Simulation summary

* Sn3Ge3Si4 (Imm2, orthorhombic): PET-OMAD-S (machine-learned potential) lowest ω_opt(Γ) (< 0 if imaginary) 49.08 1/cm
* CuAgSc2Cl8 (P-4, tetragonal): GGA-PBEsol electron effective mass m* 0.94 m₀
* Ti5CN4 (Immm, orthorhombic), -1.6% uniaxial strain along [001]: CHGNet 0.3.0 (machine-learned potential) energy relative to the unstrained structure 1.693 meV atom⁻¹, tension-positive uniaxial stress -3.466 GPa
* monoclinic WO3 (P21/c), at 4 GPa: HSE06@PBE theoretical minimum direct band gap 3.095 eV [experiment: WO3 (P21/c) at ambient pressure: smallest direct gap 3.5 eV (direct optical gap, photoelectrochemical)]
* PdPtFe2 (Pmmm, orthorhombic): GGA-PBE net spin moment 1.66 μ_B/atom
* RuMoTi2 (P2/m, monoclinic): GGA-PBE density 7.933 g/cm^3, avg. NN distance r_NN 2.611 Å, a-axis length 2.837 Å, cell length b 4.191 Å, c-axis length 5.205 Å, β angle of the conventional unit cell 98.05 °
* Ni3Co4Fe7 (P4/mmm, tetragonal), -2% uniaxial strain along [001]: GGA-PBE theoretical VBM–CBM gap 0.00 eV
* NiCo7Fe2 (P3m1, trigonal), +3% biaxial strain in the (0001) plane: GGA-PBE DOS near E_F (about ±0.2 eV) 1.120 states/eV per atom, spin polarisation in the vicinity of the Fermi level -70.16 %, maximum spin magnetic moment on a single atom 2.514 Bohr magnetons, energy relative to the unstrained structure 23.42 meV atom⁻¹, average in-plane stress (tensile positive) 10.27 GPa
* SnHfS2Se2 (P3m1, trigonal): optB88-vdW theoretical minimum direct band gap 1.257 eV
* In2CS (P3m1): GGA-PBEsol bulk elastic modulus 73 GPa
* PtCu2Al (R-3m): EAM (force field) c11 195.0 GPa, c12 105.6 GPa, c13 78.18 GPa, c33 230.5 GPa, c44 19.91 GPa
* ZrPtS4 (P2/m): HSE theoretical VBM–CBM gap 1.24 eV
* PbHgS2 (R3m): PET-OMat-S (machine-learned potential) (remark: without LO-TO splitting) highest-frequency Γ mode without LO–TO splitting 242 1/cm
* GeBiGaSe4, nanosheet: GGA-PBE E_vac − E_VBM 5.35 eV
* Sr2ZrTiO6 (I4/m): PBE0+D3(BJ) theoretical minimum direct band gap 5.050 eV
* Ni2PtGeSi2 (Pmm2, orthorhombic), at 8 GPa: GGA-PBEsol a-axis length 3.158 Å, cell length b 3.271 Å, c-axis length 14.39 Å, density 9.854 g/cm^3, avg. NN distance r_NN 2.300 Å, shortest Si–neighbor distance in the first coordination shell 2.226 Å
* Sr2GeMnO6 (P-3m1, trigonal): r²SCAN+rVV10 (remark: not the ground state) net spin moment 0.30 μ_B/atom
* HCoO2 (Pmn21, orthorhombic), on the lattice of HFeO2: r²SCAN avg. NN distance r_NN 1.426 Å, average distance from the Co site to its 6 nearest neighbors 2.036 Å
* Sn2LaLiO6 (Fm-3m, cubic): MACE-MPA-0+D3(BJ) (machine-learned potential) bulk elastic modulus 161 GPa
* AlCoPtRu2 (I4mm, tetragonal): GGA-PBE (remark: doubtful: it relaxed to a cell whose proportions differ from the given one's by over 8%) DOS near E_F (about ±0.2 eV) 1.277 states/eV per atom, spin polarisation in the vicinity of the Fermi level 1.76 %, maximum spin magnetic moment on a single atom 1.698 Bohr magnetons
* W2ZnCdO8 (P2, monoclinic), +1.5% uniaxial strain along [010]: HSE06@PBE theoretical VBM–CBM gap 4.66 eV
* Ti6CN5 (P2/m, monoclinic), -1.5% uniaxial strain along [010]: r²SCAN a-axis length 5.229 Å, cell length b 2.964 Å, c-axis length 7.395 Å, density 5.350 g/cm^3, avg. NN distance r_NN 2.110 Å, shortest N–neighbor distance in the first coordination shell 2.104 Å
* AlCuCo (P3m1, trigonal): GGA-PBEsol DOS near E_F (about ±0.2 eV) 0.876 states/eV per atom, mean Fermi velocity ⟨v_F⟩ 2.536 10⁵ m/s, spin polarisation in the vicinity of the Fermi level -48.07 %, maximum spin magnetic moment on a single atom 1.015 Bohr magnetons
* VSe2 (P-3m1), on the lattice of SnSe2: DFT-LDA (remark: doubtful) mean Fermi velocity ⟨v_F⟩ 1.523 10⁵ m/s
* CdMnSeTe (R3m): GGA-PBEsol (remark: not the ground state) volume per atom 29.0 Å³ per atom
* W3Mo2N5 (Cm), +1% biaxial strain in the (100) plane: GGA-PBEsol volume per atom 10.1 Å³ per atom
* CuPt-ordered GaInSb2 (R3m, rhombohedral), -2.4% biaxial strain in the (0001) plane, other dimensions held: PBE+D3(BJ) energy relative to the unstrained structure 13.24 meV atom⁻¹, average in-plane stress (tensile positive) -2.884 GPa
* Pb3S2Se (P-3m1, trigonal), +1.5% uniaxial strain along [0001], other dimensions held: SevenNet-0 (machine-learned potential) (remark: without LO-TO splitting) highest-frequency Γ mode without LO–TO splitting 217 1/cm
* beta-TiBr3, +3.6% biaxial strain in the (0001) plane: GGA-PBE (remark: doubtful) DOS near E_F (about ±0.2 eV) 0.631 states/eV per atom, spin polarisation in the vicinity of the Fermi level 62.21 %
* Co3PtGe2Si2 (Pm, monoclinic), at 12 GPa: r²SCAN (remark: doubtful: the average over energy may be far from the value at the Fermi level itself, and can even change the other way) DOS near E_F (about ±0.2 eV) 0.304 states/eV per atom
* SnMn3As (R-3m, rhombohedral): GGA-PBE (remark: not the ground state) heat of formation 0.29 eV atom⁻¹
* AlInN2 (P3m1, trigonal), +1.5% uniaxial strain along [0001]: GGA-PBEsol a-axis length 3.299 Å, c-axis length 11.00 Å, density 5.439 g/cm^3, avg. NN distance r_NN 1.979 Å, shortest N–neighbor distance in the first coordination shell 1.882 Å, longest N bond length in the first coordination shell 2.197 Å